Within r²SCAN+rVV10, Al0.5Si0.3Y0.2O1.65 glass (remark: a learned potential made the glass) is found to have an average Born effective charge of Al of 2.70 e, an average Born effective charge of O of -1.83 e, an average Born effective charge of Si of 3.17 e and an average Born effective charge of Y of 3.62 e.